DFT results

We ran DFT (PBEsol) on HfZrO4 [I-4m2] and found that its a is 3.991 Å, its length of lattice vector c is 10.59 Å, its density is 6.570 g/cm^3, its nearest-neighbor distance averaged over all atoms is 2.060 Å and its smallest interatomic separation is 2.057 Å.
When $\mathrm{Pt_{Ru}}$ in cubic Laves phase LaRu$_{2}$ (1/16 substitution) is calculated with DFT (PBE), the a is 7.725 Å, the ⟨d⟩ from the doped site to its 6 NNs is 2.783 Å and the ΔV$_{atom}$/V$_{atom}$ is 0.388 %.
When $\mathrm{C_{N}}$ (site 8 of 8) in Sn$_{3}$Ge$_{2}$SiN$_{8}$ [Pm, No. 6] (12.5% C substitution) is calculated with DFT (PBEsol), the a is 8.313 Å, the b lattice parameter is 3.233 Å, the length of lattice vector c is 8.468 Å, the mean separation between the doped site and its nearest neighbour (NN) is 1.837 Å and the ΔV$_{atom}$/V$_{atom}$ is 1.823 %.
We ran DFT (PBEsol) on GaAlP2 [Pmn21] and found that its a is 3.847 Å, its b lattice parameter is 6.663 Å, its length of lattice vector c is 6.330 Å, its density is 3.248 g/cm^3, its nearest-neighbor distance averaged over all atoms is 2.358 Å and its smallest interatomic separation is 2.357 Å.
When $\mathrm{Pb_{Cu}}$ in 3R-CuRhO$_{2}$ (1/7 substitution) is calculated with DFT (PBEsol), the a is 3.092 Å, the length of lattice vector c is 17.19 Å, the ⟨d⟩ from the doped site to its 2 NNs is 2.230 Å and the ΔV$_{atom}$/V$_{atom}$ is 3.251 %.
When ScAl$_{3}$N$_{4}$ [P3m1, No. 156] is calculated with r2SCAN meta-GGA, the a is 3.195 Å, the length of lattice vector c is 10.28 Å, the density is 3.322 g/cm^3, the nearest-neighbor distance averaged over all atoms is 1.912 Å and the smallest interatomic separation is 1.882 Å.
We ran r2SCAN meta-GGA on Sn substituting for As (4-fold site) in YCuAs2 [P4/nmm] (1 in 16) and found that its a is 3.923 Å, its length of lattice vector c is 9.882 Å, its ⟨d⟩ from the doped site to its 4 NNs is 2.593 Å and its ΔV$_{atom}$/V$_{atom}$ is 1.528 %.
We ran DFT (PBE) on N substituting for O (4-fold site) in monoclinic ZrO2 [P21/c] (6.25% N) and found that its a is 5.162 Å, its b lattice parameter is 5.286 Å, its length of lattice vector c is 5.405 Å, its ⟨d⟩ from the doped site to its 4 NNs is 2.252 Å and its ΔV$_{atom}$/V$_{atom}$ is 0.639 %.